[PET-OMat-S (machine-learned potential)] Al2GaN2As (I-4m2), (100)-oriented surface, 8.4 Å film: surface energy = 0.79 J/m²
[PET-OMat-S (machine-learned potential)] In5PAs4 (R3m), (11-20)-oriented surface, 4.3 Å film: surface energy = 0.38 J/m²
[DFT-PBE] Al12Mo (Im-3), (001)-oriented surface, 3.8 Å film: surface energy = 1.22 J/m²
[DFT-PBE] zinc-blende GaN (F-43m), (110) surface, 11.3 Å film: surface energy = 1.71 J/m²
[PET-OMAD-S (machine-learned potential)] Ru2GeSi (P2_1), (001)-oriented surface, 4.8 Å film: surface energy = 2.28 J/m²
[DFT-PBEsol] NiCoGeSi (Pmm2), (110)-oriented surface, 8.9 Å film (remark: doubtful: the cells may differ in a second way, such as a distortion that only some of them made, so their differences needn't come from the stated change): surface energy = 1.27 J/m²
[PET-OMAD-S (machine-learned potential)] MoWN2 (P-6m2), (11-20)-oriented surface, 4.3 Å film: surface energy = 2.31 J/m²
[DFT-PBE] Si2CGe (Pmn2_1), (100)-oriented surface, 5.2 Å film: surface energy = 1.19 J/m²
[rSCAN] Mg5Se2Te3 (C2/m), (100)-oriented surface, 13.7 Å film (remark: doubtful: it includes the strain energy of another functional's geometry): surface energy = 0.38 J/m²
[DFT-r2SCAN] Si2N2O (Cmc2_1), (010)-oriented surface, 8.3 Å film: surface energy = 2.27 J/m²
[DFT-PBE] Ni9PtFe2 (P-3m1), (0001)-oriented surface, 12.4 Å film: surface energy = 2.09 J/m²
[revTPSS] HgMgSeTe (P3m1), (11-20)-oriented surface, 4.4 Å film (remark: doubtful: it includes the strain energy of another functional's geometry): surface energy = 0.17 J/m²
[DFT-PBEsol] FeB-type TiSi (Pnma), (010) surface, 5.4 Å film: surface energy = 2.17 J/m²
[DFT-r2SCAN] marcasite FeTe2 (Pnnm), (001) surface, 5.8 Å film (remark: doubtful: it includes the strain energy of another functional's geometry): surface energy = 1.16 J/m²
[MACE-MPA-0 (machine-learned potential)] orthorhombic CrYO3, (100)-oriented surface, 8.4 Å film (remark: not the ground state): surface energy = 1.45 J/m²
[r2SCAN+D3(BJ)] PbF2 (P4_12_12), (001)-oriented surface, 10.0 Å film (remark: doubtful: it includes the strain energy of another functional's geometry): surface energy = 0.49 J/m²
[MACE-MPA-0 (machine-learned potential)] TiNbB2 (Amm2), (010) surface, 6.5 Å film: surface energy = 3.12 J/m²
[DFT-PBE] Ni2LaP2 (I4/mmm), (100)-oriented surface, 8.0 Å film: surface energy = 1.18 J/m²
[DFT-PBE] ScBS3 (I-4m2), (100) surface, 6.8 Å film (remark: doubtful: it includes the strain energy of another functional's geometry): surface energy = 0.30 J/m²
[DFT (LDA)] AlInPAs (R3m), (11-20)-oriented surface, 6.1 Å film: surface energy = 0.82 J/m²
[DFT-r2SCAN] wurtzite CdTe (P63mc), (11-20) surface, 13.8 Å film: surface energy = 0.24 J/m²
[MACE-MPA-0 (machine-learned potential)] LuYLa2O6 (P3m1), (11-20)-oriented surface, 7.6 Å film: surface energy = 1.00 J/m²
[PET-MAD-S 1.6 (machine-learned potential)] Al3Cu2 (P-3m1), (10-10)-oriented surface, 7.2 Å film: surface energy = 1.64 J/m²
[DFT-PBEsol] AlLiS2 (P3m1), (11-20)-oriented surface, 5.6 Å film: surface energy = 0.36 J/m²